First-principles data

We ran PBEsol on Ni2Co3Fe (P-1) and found that its formation energy from the elements is 0.00 eV/atom.
We ran r2SCAN on SnRuCe (C2/m) and found that its formation energy from the elements is -0.70 eV/atom.